Computed values

Crystal; Case; Method; Remark; Result
silanol-terminated SiO2 (α-cristobalite, (101) face) with 4.9 single ≡Si–OH sites per nm²; "C atom (in C8H19MoN2S; bonded to 3 H and C; one of 6 alike) of the adsorbed product of the step O-Mo(NtBu)2(NMe2)* + H2S → O-Mo(NtBu)2(SH)* + HNMe2 (earlier: Mo(NtBu)2(NMe2)2 binds at O-H and loses NMe2 as HNMe2), adsorbed at an areal density of 0.61/nm²"; PBEsol ΔSCF on r²SCAN+rVV10 geometries; "not checked against measurements; the product may have lower forms"; core-level C 1s binding-energy shift (relative to C bonded to 3 H and C in gaseous Mo(NtBu)2(NMe2)2) 0.13 eV
surface-hydroxylated m-HfO2(-111) (2.3 OH_t and 2.3 OH_br per nm²); "C atom (in C6H17HfN2O; bonded to 3 H and N; one of 2 alike) of the adsorbed product of the step O-Hf(NEtMe)3* + H2O → O-Hf(NEtMe)2(OH)* + HNEtMe (earlier: Hf(NEtMe)4 binds at O-H and loses NEtMe as HNEtMe), adsorbed at an areal density of 0.76/nm²"; PBEsol ΔSCF on r²SCAN+rVV10 geometries; "not checked against measurements; the product may have lower forms"; C 1s binding-energy shift relative to gas-phase Hf(NEtMe)4 (C bonded to 3 H and N), averaged over 4 atoms of this kind -0.05 eV
α-Al2O3(1-102) after hydroxylation, with 4.1 OH/nm² in terminal and 4.1 OH/nm² in bridging positions; "C atom (bonded to O and 2 C; one of 2 alike) of intact adsorbed acetylacetone (enol), adsorbed at an areal density of 0.82/nm²"; HSE06 ΔSCF on r²SCAN+rVV10 geometries; "not checked against measurements; at best metastable, as a reacted form is lower; less sure, as electrons probably drifted into a level that the hole pulls down"; C 1s XPS binding-energy shift w.r.t. C bonded to O and 2 C in gas-phase 2,4-pentanedione (Hacac), bond lengths C-O 1.25 Å and C-C 1.43 to 1.50 Å -0.24 eV
β-Si3N4 (0001) with surface densities of 6.0 nm⁻² for OH and 6.0 nm⁻² for NH; "C atom (in C11H24HfN3; bonded to H, 2 C and Hf; one of 5 alike) of reacted HfCp(NMe2)3 (turned into C11H24HfN3 (with H from the slab, on O)), adsorbed at an areal density of 0.67/nm²"; HSE06 ΔSCF on r²SCAN+rVV10 geometries; "not checked against measurements; the surface is metastable, as it has a lower form; other products may be lower"; C 1s XPS chemical shift vs. C bonded to H, 2 C and Hf in the free HfCp(NMe2)3 molecule -0.25 eV
SiO2 on the polar faces of 4H-SiC; "C atom (bonded to 1 C at 1.52 Å and 3 Si at 1.97 to 1.98 Å; 1.6 Å from the defect's centre; 3.2 Å into the 4H-SiC from the interface at the C face (000-1) of 4H-SiC) at a Si vacancy (charge +2; 3.8 Å into the 4H-SiC from the interface at the C face (000-1) of 4H-SiC) in a stack"; r²SCAN ΔSCF on HSE06 geometries; "atoms' shifts narrowly missed their lab check; one small model of the interface; atoms move off their sites"; change in the same atom's C 1s binding energy on introducing the defect 1.83 eV
hydroxylated (-111) surface of monoclinic ZrO2 with 4.5 bridging OH groups per nm²; "C atom (in C11H19O2; bonded to O and 2 C; one of 2 alike) of reacted 2,2,6,6-tetramethyl-3,5-heptanedione (enol) (split into C11H19O2 (on Zr) and H (on O)), adsorbed at an areal density of 0.56/nm²"; PBEsol ΔSCF on r²SCAN+rVV10 geometries; "not checked against measurements; other products may be lower; less sure, as electrons probably drifted into a level that the hole pulls down"; core-level C 1s binding-energy shift (relative to C bonded to O and 2 C in gaseous Hthd, a mean over 2 such atoms) -0.81 eV